At the HSE06 level, a Si vacancy near the interface of SiO2 on the polar faces of 4H-SiC (model 3) (0.6 Å into the 4H-SiC from interface 1, the Si face, (0001), of 4H-SiC against SiO2, at a site bonded to 3 C + 1 O) (remark: one site in one model; the defect moves or rebonds away from this site; includes a wider rearrangement of the stack; this method missed its lab check) shows a Fermi level above the 4H-SiC VBM at which charge states 0 and -2 have equal formation energy of 2.27 eV, an energy of the 4H-SiC CBM above the 0/-2 transition level of 0.86 eV, a (0/-2) charge transition level above the VBM of amorphous SiO2 of 4.79 eV and a separation between the amorphous SiO2 conduction-band edge and the 0/-2 trap level, E_C − E_t of 2.68 eV.
At the TASK level, C_i near the Al2O3/4H-SiC(0001) interface (4.4 Å into amorphous Al2O3 from interface 2 (C face, (000-1), of 4H-SiC), bonded to 1 Al + 2 O at charge +2 and to 3 Al + 1 O at charge -2) (remark: one site in one model; includes a wider rearrangement of the stack; the defect moves or rebonds away from this site; the same calculation in HSE06 missed its lab check) shows a Fermi level above the 4H-SiC VBM at which charge states -1 and -2 have equal formation energy of 2.03 eV.